We ran ωB97M-V/SMD//B3LYP-D4 with no outer waters on [Cr(C2H4NO2)(OH)(H2O)3]⁺(aq) (octahedral, quartet, ligand bound by 1 amine N and 1 carboxyl O; ligand, in any protonation state: glycinate) and found that its Wiberg bond order from Cr to the ligand's carboxyl O is 0.37, its Wiberg bond order from Cr to the ligand's amine N is 0.41, its Wiberg bond order from Cr to hydroxide is 0.62, its lowest Wiberg bond order from Cr to water is 0.28 and its highest Wiberg bond order from Cr to water is 0.32.